crystal	space group	method	transparency bandwidth above the lowest plasmon energy [eV]	hyperbolic bandwidth [eV]	chroma C*	L*	colour coordinate a*	CIELAB b*
CaHf<sub>3</sub>N<sub>4</sub>	#221	DFT (r2SCAN)	0.37	0.00	73	79	9	73
Cu<sub>12</sub>ZnAl<sub>2</sub>GeS<sub>16</sub>	#121	DFT (r2SCAN)	0.26	0.00	7	33	-1	-7
Li<sub>3</sub>MgHf<sub>12</sub>N<sub>16</sub>	#38	DFT (r2SCAN)	0.21	0.52	46	54	42	17
Sr3BiF4	P4/mmm	DFT (r2SCAN)	1.61	2.02	74	73	9	74